Calculated properties

Mo2Ta (Cmcm) by r2SCAN meta-GGA → computed energy gap including spin-orbit interaction 0.00 eV
Fe2Mn13 (P-1) by r2SCAN meta-GGA → ⟨V_Bader⟩(Mn) 14.1 Å^3, ⟨V_Bader⟩(Fe) 14.5 Å^3
IrRh2Sr2 (Immm) by r2SCAN meta-GGA → magnetization M 0.00 μB/atom
YbFe4Al8 (I4/mmm) by r2SCAN meta-GGA → unscreened plasma frequency 3.65 eV, root mean square (RMS) electron velocity on the Fermi surface 3.82 ×10⁵ m/s, product of resistivity and mean free path 16.3 ×10⁻¹⁶ Ω m², plasma frequency along the direction where it is lowest 2.91 eV, ħω_p (max) 3.97 eV, ρ × λ (best axis) 13.9 ×10⁻¹⁶ Ω m²
Li3O4Os (P2/c) by r2SCAN meta-GGA → effective mass of holes at 14° to the bc-plane normal 7.7 m_e, hole effective mass mh* at 14° from [001] 10 m_e, hole mass along the b-axis 22 m_e
Li2O14P4Sn3 (P-1) by r2SCAN meta-GGA → O 2p electron count per atom (filled states) 5.0, occupied O 2p band center relative to the valence band maximum -4.04 eV
AlGeSr2 (Amm2) by r2SCAN meta-GGA → second-order elastic constant C11 90.3 GPa, second-order elastic constant C12 18.4 GPa, second-order elastic constant C13 18.5 GPa, second-order elastic constant C22 68.6 GPa, second-order elastic constant C23 20.6 GPa, second-order elastic constant C33 63.9 GPa
Ca10F2O24S3Si3 (P-6) by r2SCAN meta-GGA → E_hull 11 meV atom⁻¹, cohesive energy 5.69 eV per atom, ρ_calc 3.14 g/cm³ [measured: Ca10F2O24S3Si3 (fluorellestadite, P63/m): density = 3.106 g/cm³ (calculated from X-ray cell)]